SiH3SiHSiH3 adsorbed on Si-terminated Mo3Si(110) precovered with 3.7 PF3 per nm², 1.35 nm² cell by optB88-vdW//rev-vdW-DF2 (remark: the same calculation in rev-vdW-DF2 missed its lab check on clean surfaces; the layer rearranges into a higher form than its reference, and a lower one may exist; an adsorbate has partly split) -> adsorption energy difference from the bare surface (positive if weaker) 0.69 eV
Ru(Me-amd)(CO)2 adsorbed on Ru(10-15) precovered with 23.6 B per nm², 1.69 nm² cell, Me-amd: N,N'-dimethylacetamidinate by r2SCAN+rVV10//rev-vdW-DF2 (remark: the same calculation in rev-vdW-DF2 missed its lab check on clean surfaces; the search may have missed a lower arrangement of the layer; it binds differently on the clean surface) -> adsorption energy difference from the bare surface (positive if weaker) 0.50 eV
SiH4 adsorbed on Si-terminated MnP-type RhSi(011) (axes b < a < c) precovered with 4.4 PF3 per nm², 1.58 nm² cell by RPBE//rev-vdW-DF2 (remark: the same calculation in rev-vdW-DF2 missed its lab check on clean surfaces; an adsorbed state may be short-lived; it may split as it lands; it binds differently on the clean surface) -> adsorption energy difference from the bare surface (positive if weaker) -0.01 eV
CCHCHCHCCHCHC on the (111) surface of rhodium precovered with 6.0 oxygen atoms per nm², 1.01 nm² cell by rev-vdW-DF2 (remark: this method missed its lab check on clean surfaces; the layer rearranges into a higher form than its reference, and a lower one may exist) -> adsorption energy difference from the bare surface (positive if weaker) 1.70 eV
SiH2I adsorbed on Si-terminated tetragonal MoSi2(112) precovered with 1.8 C6H6 per nm², 1.65 nm² cell by RPBE//rev-vdW-DF2 (remark: the same calculation in rev-vdW-DF2 missed its lab check on clean surfaces; the clean surface's cell may differ in width) -> adsorption energy difference from the bare surface (positive if weaker) 0.36 eV
H2O2 on the hfac-covered Ir(111) surface (1.9 hfac nm⁻²), 1.61 nm² cell, hfac: hexafluoroacetylacetonate by r2SCAN+rVV10//rev-vdW-DF2 (remark: the same calculation in rev-vdW-DF2 missed its lab check on clean surfaces; an adsorbed state may be short-lived; the clean surface's cell may differ in width) -> adsorption energy difference from the bare surface (positive if weaker) -0.37 eV
Si2H6 adsorbed on Si-terminated CoSi2(111) precovered with 3.4 acac per nm², 1.49 nm² cell, acac: acetylacetonate by r2SCAN+rVV10//rev-vdW-DF2 (remark: the same calculation in rev-vdW-DF2 missed its lab check on clean surfaces; the layer has a lower arrangement that the search missed; the clean surface's cell may differ in width) -> adsorption energy difference from the bare surface (positive if weaker) 0.07 eV
Ta(CH3)3Cl2 on Si-terminated TaSi2(10-12) with 13.8 H atoms per nm² preadsorbed, 1.53 nm² cell by rev-vdW-DF2 (remark: this method missed its lab check on clean surfaces; it binds differently on the clean surface) -> adsorption energy difference from the bare surface (positive if weaker) 0.66 eV
SiH2I on δ-Ni2Si(100) in the b < a < c setting, Ni-terminated, precovered with I (5.7 nm⁻²), 1.05 nm² cell by r2SCAN+rVV10//rev-vdW-DF2 (remark: the same calculation in rev-vdW-DF2 missed its lab check on clean surfaces; an adsorbed state may be short-lived; a pose with a barely broken bond is lower) -> adsorption energy difference from the bare surface (positive if weaker) 1.64 eV
CH3-precovered (6.5 nm⁻²), Si-terminated NbSi2(10-12) with adsorbed Nb(CH3)3Cl2, 1.53 nm² cell by optB88-vdW//rev-vdW-DF2 (remark: the same calculation in rev-vdW-DF2 missed its lab check on clean surfaces; the surface itself rearranges; may include a further rebuilding of the surface; it binds differently on the clean surface) -> adsorption energy difference from the bare surface (positive if weaker) 0.84 eV
MoO2F2 on the (110) surface of molybdenum precovered with 10.7 silicon atoms per nm², 1.12 nm² cell by rev-vdW-DF2 (remark: this method missed its lab check on clean surfaces; the surface itself rearranges; an adsorbed state may be short-lived; it may split as it lands) -> adsorption energy difference from the bare surface (positive if weaker) 1.87 eV
SiH3N(CH3)2 adsorbate on Ni/Si-terminated NiSi(111) with a preadsorbed Me-amd density of 1.9 nm⁻², 1.54 nm² cell, Me-amd: N,N'-dimethylacetamidinate by rev-vdW-DF2 (remark: this method missed its lab check on clean surfaces; the layer rearranges into a higher form than its reference, and a lower one may exist; an adsorbed state may be short-lived; it may split as it lands; the search may have missed a lower arrangement of the layer; the clean surface's cell may differ in width; it binds differently on the clean surface) -> adsorption energy difference from the bare surface (positive if weaker) 0.23 eV
IrCl(CO)3 adsorbed on Si-terminated IrSi(011) (axes b < a < c) precovered with 3.8 N(CH3)2 per nm², 1.57 nm² cell by optB88-vdW//rev-vdW-DF2 (remark: the same calculation in rev-vdW-DF2 missed its lab check on clean surfaces; it may split as it lands; an adsorbed state may be short-lived; it binds differently on the clean surface) -> adsorption energy difference from the bare surface (positive if weaker) 0.62 eV
SiHCl2 adsorbed on Co/Si-terminated CoSi(100) precovered with 1.9 (EtCp) per nm², 1.56 nm² cell by RPBE//rev-vdW-DF2 (remark: the same calculation in rev-vdW-DF2 missed its lab check on clean surfaces; the clean surface's cell may differ in width) -> adsorption energy difference from the bare surface (positive if weaker) 0.10 eV